First-principles data

With transition-state theory on HSE06-D3(BJ)//r2SCAN+rVV10, we obtain for the reaction O-H* + HfI4 → O-HfI3* + HI at a full inhibitor layer of acetic acid (bound by AcOH + OH* → C2H3O2* + H2O; 3.4 per nm²) on a-SiO₂ (4.1 OH/nm²) (1.45 nm² slab cell, gas phase at 10 Pa) (remark: not checked against measurements; a higher saddle may lie on the way; an unconfirmed saddle; one patch of a glass that a learned potential made; the slab has a lower form; with estimated vibrations) an Arrhenius activation energy at 250 °C, relative to the adsorbed state of 0.88 eV, a log10(k/s⁻¹) from the adsorbed state at 250 °C of 4.6, a log10 of the backward rate constant (s⁻¹) at 250 °C of 8.1 and a lg of the reactive collision probability at the surface at 250 °C of 0.0.
With transition-state theory on HSE06-D3(BJ)//r2SCAN+rVV10, we obtain for the reaction [C5H9O2]* + HfCp(NMe2)3 → NMe2* + [C5H9O2]Hf(C5H5)(NMe2)2 (HfCp(NMe2)3 = (cyclopentadienyl)tris(dimethylamido)hafnium) at a full inhibitor layer of pivalic acid (bound by tBuCOOH + NH2* → C5H9O2* + NH3; 3.4 per nm²) on a-Si₃N₄ with 4.3 NH₂/nm² and 4.3 NH/nm² (1.16 nm² slab cell, gas phase at 10 Pa) (remark: not checked against measurements; from a constrained structure, not a true saddle; its edge-sharing tetrahedra may be unusually reactive; one patch of a glass that a learned potential made; other bonds change too; the slab has a lower form; with estimated vibrations) an Arrhenius activation energy at 250 °C, relative to the adsorbed state of 6.90 eV, a log10(k/s⁻¹) from the adsorbed state at 250 °C of -55.5 and a lg of the reactive collision probability at the surface at 250 °C of -68.5.